DFT results

CaMgNbN3 in C2 was studied in r2SCAN, where its ρ_calc equals 3.938 g/cm^3, its mean NN distance equals 2.061 Å, its unit-cell parameter a equals 10.01 Å, its cell parameter along the b axis equals 6.466 Å, its unit-cell parameter c equals 5.858 Å and its lattice parameter β (conventional cell) equals 117.6 °. Within r2SCAN, a Zr substitutional on Mg (ZrMg) in CaTi2O4-type Al2MgO4 (substitution level 1/6) is found to have a unit-cell parameter a of 2.803 Å, a cell parameter along the b axis of 9.274 Å, a unit-cell parameter c of 9.407 Å, a mean dopant–neighbour distance over the 6 closest atoms of 2.260 Å and a ΔV_atom/V_atom of 2.503 %. Within MACE-MPA-0 (machine-learned potential), the (100) face of orthorhombic Pd4Sn in Fdd2, orthorhombic (t_film = 9.6 Å) (remark: doubtful: the cells may differ in a second way, such as a distortion that only some of them made, so their differences needn't come from the stated change) is found to have an E_surf of 1.01 J/m2. Within BLYP, monoclinic Ir5Nb in P2/m, monoclinic is found to have a cell volume per atom of 15.7 Å³ per atom. InGaSeS in Ima2 was studied in PET-OMat-S (machine-learned potential), where its heat of formation equals -0.52 eV atom⁻¹. Within HSE06, a Cd substitutional on Zn (CdZn) in monoclinic Cu2O4SnZn in C2/m, monoclinic (substitution level 1/4) is found to have a calculated largest Eg near the Fermi energy of 1.735 eV and a calculated gap between the highest occupied and lowest unoccupied levels of 1.735 eV. Within TM, a neutral In-on-Zr antisite in Zr4InGe in P4/mcc (24-atom cell, from the pure elements) (remark: doubtful: it includes the strain energy of another functional's geometry) is found to have an energy of formation of 0.80 eV. Within r2SCAN, Pb3Sn2S4Se in I4mm is found to have a cell volume per atom of 26.7 Å³ per atom. Ta substituting for Ti in Ti2Co3Ni in R-3m (1 in 8) was studied in r2SCAN (remark: doubtful: the cells may be in different spin or electronic states, so their differences needn't come from the stated change), where its unit-cell parameter a equals 4.664 Å, its unit-cell parameter c equals 11.95 Å, its mean dopant–neighbour distance over the 16 closest atoms equals 2.812 Å and its ΔV_atom/V_atom equals 4.610 %. A neutral Pt-on-Zr antisite (PtZr) (4-fold site) in trigonal Ge2PtZr6 in P31m, trigonal (supercell size: 27 atoms) was studied in r2SCAN, where its DOS near EF (about ±0.4 eV) equals 0.812 states/eV per atom. In experiments on undoped O5Ta2 (phase not stated), the band gap is 4.0 eV. Within PBEsol, a Si substitutional on O (SiO) (site 1 of 3) in orthorhombic O5Ta2 in Pmmn, orthorhombic (5% Si-doped) is found to have a calculated largest Eg near the Fermi energy of 1.284 eV and a calculated gap between the highest occupied and lowest unoccupied levels of 0.251 eV. A Sb substitutional on S (SbS) (site 3 of 4) in trigonal S4Se3TeZn8 in P3m1, trigonal (substitution level 1/12) was studied in r2SCAN, where its unit-cell parameter a equals 3.961 Å, its unit-cell parameter c equals 26.10 Å, its mean dopant–neighbour distance over the 4 closest atoms equals 2.567 Å and its ΔV_atom/V_atom equals 1.649 %. tetragonal Fe8MnSi15 in I4mm, tetragonal was studied in HSE06, where its DOS near EF (about ±0.4 eV) equals 0.107 states/eV per atom, its DOS spin polarization near EF equals 29.77 % and its largest single-site spin moment (m_max) equals 3.933 μ_B. The (100) face of orthorhombic InPSr in Pnma, orthorhombic (t_film = 14.8 Å) was studied in LDA, where its work function φ equals 3.96 eV. tetragonal CoGe3Ti4 in I4/mcm, tetragonal was studied in SevenNet-0 (machine-learned potential), where its heat of formation equals -0.67 eV atom⁻¹. CuSe2 in P63/mmc was studied in r2SCAN+rVV10, where its DOS near EF (about ±0.2 eV) equals 0.492 states/eV per atom.